When an O atom (bonded to 3 In; 3.45 Å from the defect) at an O vacancy (charge 0; the missing O was bonded to 3 In and 1 Zn; nearest metals Zn at 1.6 Å, In at 1.6 Å, In at 2.3 Å, In at 2.5 Å and Ga at 3.6 Å) in amorphous InGaZnO4 is calculated with DFT-r2SCAN (remark: such values missed their lab check; a learned potential made the glass), the electric quadrupole coupling constant C_Q of the O-17 nucleus is 4.97 MHz and the η (EFG) is 0.40.